When orthorhombic calcium palladium arsenide (Ca3Pd4As4) in Pmmm is calculated with r2SCAN meta-GGA, the density is 6.37 g/cm³, the energy above competing phases is -6 meV/atom, the cohesive energy is 4.07 eV/atom and the states at Fermi level is 0.34 per eV per atom.
We ran r²SCAN+rVV10 on a (120)-oriented surface of orthorhombic BeSiAs2 in Pna21 and found that its ionization energy is 5.20 eV.
We ran r2SCAN meta-GGA on the (111) surface of L12 Ni3Pt in Pm-3m and found that its work function is 4.91 eV.
When trigonal In4SeS5 in P3m1 is calculated with r²SCAN+rVV10, the bulk modulus is 39 GPa.
When tetragonal Pu2Hg3Bi3 intermetallic in P-4m2 is calculated with r2SCAN meta-GGA, the largest atomic moment is 5.32 μB, the magnetisation is 0.00 T, the size of the spin polarisation at Fermi level is 0.00 % and the lead of parallel spins over the best other order is -24 meV per magnetic atom.
We ran r2SCAN meta-GGA on triclinic Ni14Co2Si16C in P1 (nonmagnetic calculation) and found that its formation energy is -0.37 eV per atom.
When a dilute Re solute in Zr4N in Cmce is calculated with r2SCAN meta-GGA, the heat of solution of Re is 1.49 eV, the heat of solution of Re at saturation is 2.20 eV and the change of volume by one atom of Re is -10.3 Å³.
We ran r2SCAN meta-GGA on a (302)-oriented surface of orthorhombic barium cerium oxide (BaCe2O4) in Pnma and found that its surface energy is 0.85 J/m².
When orthorhombic K3OCl in Pnma is calculated with r²SCAN+rVV10, the density is 2.14 g/cm³, the energy above competing phases is 23 meV/atom and the cohesive energy is 3.01 eV/atom.
When tetragonal iron cobalt silicide (Fe6CoSi) in P4/mmm is calculated with r2SCAN meta-GGA, the formation energy is -0.15 eV per atom.
We ran r2SCAN meta-GGA on a (111)-oriented surface of cubic ZnAl3 intermetallic in Pm-3m and found that its work function is 4.00 eV.
We ran the study of doping limits (r²SCAN, against HSE06's band edges) on CaZnO2 in Pnma and found that its n-type doping limit below the conduction-band bottom is 0.26 eV and its p-type doping limit above the valence-band top is 0.67 eV.